First-principles data

Mg substituting for Al at the Σ5 (210)[001] symmetric tilt grain boundary in L12 Al3Sc, substituting for Al 1.9 Å from the boundary plane, one solute atom per 1.12 nm² | DFT-r2SCAN (remark: not checked against measurements) | segregation energy from a substitutional site in bulk Al3Sc (negative if bound): -0.14 eV
copper substituted for scandium at the coincidence interface of Al3Sc(111) and oxygen-terminated alpha-quartz SiO2(0001), 1 solute per 0.87 nm², 3:4 surface unit cell match, twist angle 30°, SiO2 strain 1.7% and 1.7% | RPBE (remark: not checked against measurements; an idealized interface, with no sites tried inside the SiO2; the partner has distorted; a lower structure may exist; the solute relaxes over 1 Å off that site) | segregation energy from a substitutional site in bulk Al3Sc (negative if bound) (most stable site): -0.69 eV
Cu substituting for Al at the coincidence interface of Al3Sc(111) with N-terminated TiN(111), one solute atom per 0.87 nm², matched at 1:4 surface cells, rotated by 0°, TiN strained by -3.4% and -3.4% | DFT-PBEsol (remark: not checked against measurements; an idealized interface, with no sites tried inside the TiN) | segregation energy from a substitutional site in bulk Al3Sc (negative if bound) (most stable site): 0.08 eV
substitutional Cl on the Sc site at the Al3Sc(111)/Ru(0001) coincidence interface, substituting on the most compressed Sc site, one solute atom per 0.87 nm², matched at 3:13 surface cells, rotated by 16.1°, Ru strained by 2.7% and 2.7% | DFT-r2SCAN (remark: not checked against measurements; an idealized interface, with no sites tried inside the Ru) | segregation energy from a substitutional site in bulk Al3Sc (negative if bound): -0.42 eV
S_Al substitutional defect at the coincidence-site interface of Al3Sc(111) and N-terminated WC-structured TaN(0001), solute on the most open Al site, one per 0.87 nm², 1:4 cell match, 0° rotation, TaN strain -1.6% and -1.6% | DFT-r2SCAN (remark: not checked against measurements; an idealized interface, with no sites tried inside the TaN) | segregation energy from a substitutional site in bulk Al3Sc (negative if bound): -0.44 eV